{"formula": "low-density amorphous InGaZnO4 (5.53 g/cm³)", "case": "Zn atom (neighbours O at 1.87 and 1.98 Å; nearest metal Ga at 2.96 Å; 1.67 Å from the defect) with the most spin in its sphere at an O vacancy (charge +1; the missing O was bonded to 2 In, 1 Ga and 1 Zn; nearest metals Zn at 1.7 Å, Ga at 1.9 Å, In at 2.3 Å, In at 2.7 Å and Zn at 3.8 Å)", "xc": "r²SCAN", "remark": "a learned potential made the glass; this form is never the stable one in HSE06", "net s spin on the atom (in its PAW sphere) [electrons]": 0.098, "net p spin on the atom (in its PAW sphere) [electrons]": 0.072, "net d spin on the atom (in its PAW sphere) [electrons]": -0.008}